Simulation summary

Sc2GeO5 in C2/c, neutral vacant scandium site, Wyckoff site 8f, x = 0.15, y = 0.35, z = 0.94, Sc-rich chemical potential; r2SCAN meta-GGA; formation enthalpy: 14.36 eV
Al3TiN4 in Pm-3m, neutral vacant nitrogen site, Wyckoff 3d, x = 0.5, y = 0, z = 0, nitrogen-rich growth conditions; r2SCAN meta-GGA; formation enthalpy: 3.73 eV
Bi2Ga4O9 in Pbam, neutral O vacancy, site 8i at 0.13 0.79 0.24, O-rich; r2SCAN meta-GGA; formation enthalpy: 4.15 eV
Ba4ZrRu3O12 in R-3m, neutral vacant oxygen site, 18h position, fractional coordinates 0.16, 0.84, 0.46, under oxygen-rich conditions; r2SCAN meta-GGA; formation enthalpy: 3.63 eV
ThCr2Si2-type YIr2Si2, neutral vacant yttrium site, Y-rich; r2SCAN meta-GGA; formation enthalpy: 4.28 eV
ZnBe3Se4 in P-43m, neutral vacant zinc site, Zn-rich; r2SCAN meta-GGA; formation enthalpy: 3.68 eV
CaLaPtGe2 in C2/m, neutral Ge vacancy, site 4i at 0.5 0 0.11, Ge-rich; r2SCAN meta-GGA; formation enthalpy: 2.04 eV
bismuth copper oxytelluride in P4/nmm, neutral vacant tellurium site, Te-rich; r2SCAN meta-GGA; formation enthalpy: 1.99 eV